First-principles data

Y3Mn2Sn7 (space group Cmmm) by r²SCAN → formation enthalpy -0.35 eV/atom
Ag10Ge3S11 (space group P-1, No. 2) by r²SCAN shifted to the HSE06 gap → computed onset–gap separation (E_onset − E_gap) 0.58 eV, direct optical absorption onset E_onset at 10 μm⁻¹ 3.10 eV, α_direct at λ = 589 nm 0.15 per μm, ideal solar cell efficiency η (thickness L = 0.5 μm, direct absorption) 12.0 %
double perovskite Sr2GdRuO6 by r²SCAN → largest magnetic moment from the spin density integrated over an atomic sphere 6.82 μB, energy change from the most favourable altermagnetic order to the most favourable competing order -0.4 meV per magnetic atom
Ca2Pt3Ge5 (space group Ibam) by r²SCAN → Ca 3d projected DOS at the Fermi level (states/eV per Ca atom) 0.22, Pt 5d projected DOS at the Fermi level (states/eV per Pt atom) 0.20, Ge 4s projected DOS at the Fermi level (states/eV per Ge atom) 0.056, Ge 4p projected DOS at the Fermi level (states/eV per Ge atom) 0.30
Ta3Nb8 (space group C2/m) by r²SCAN → position of the reflectivity dip 570 nm, reflectance R(λ_dip) 49 %
Sc2GaSn3 (space group I41/amd) by r²SCAN → tin 5s occupation number per atom 1.4, centre of gravity of the occupied Sn 5s states with respect to the Fermi energy -7.23 eV, tin 5p occupation number per atom 2.7, centre of gravity of the occupied Sn 5p states with respect to the Fermi energy -2.87 eV
Cu3Mn2O8 (space group P-1) by r²SCAN+U → energy above the ground-state hull 200 meV/atom, volumetric mass density 4.76 g cm⁻³
Na3Ba2US6 (space group C2/m, No. 12) by r²SCAN+rVV10 → U-projected spin moment magnitude from a calculation with spin-orbit coupling 1.10 μB